Computed values

[optB88-vdW//rev-vdW-DF2] atomic H adsorbed on Si-terminated C54-TiSi2(111) precovered with 6.6 I per nm², in-plane cell area 1.36 nm² (remark: the same calculation in rev-vdW-DF2 missed its lab check on clean surfaces; the surface itself rearranges): E_form (ref. H₂(g)) = -0.05 eV, adsorption energy relative to that on the clean surface (positive = destabilized) = 0.20 eV
[r2SCAN with HSE06 band edges] rhombohedral lanthanum aluminate, La-site Bi (Bi_La) (remark: a less sure level; a charge may not be stable; such peaks were too low in GaN): E_em (radiative h⁺ capture, initial charge -1) = 3.98 eV
[PBE0-D3(BJ)/SMD//B3LYP-D4] the aqueous cleavage of the Si-N bond of Si(NH2)2(OH)-NHSiH3 (a cluster model of silicon nitride) by H3PO4, 1 further explicit water, etchant at 1 mol/L, associative path (remark: this method missed its lab check): free energy of the product complex with respect to the isolated reactants at 25 °C = -64.6 kJ/mol
[TASK on r2SCAN geometries] Si₃Ge (P-4m2) doped with antimony to 1.9×10²⁰ cm⁻³ (1.56% of the germanium sites), ordered alloy, periodically repeated neutral dopants, lattice constants fixed at the undoped r2SCAN values, no SOC (remark: not checked against measurements; the sampled k-points may miss some valleys): ε_F − ε_c for the undoped host with a jellium background at matched electron concentration = 0.269 eV